Calculated properties

r2SCAN+rVV10 run on GeS (space group P63mc) finished: E_form = -0.21 eV/atom [experiment: GeS (orthorhombic, Pnma): formation enthalpy = -69 kJ/mol]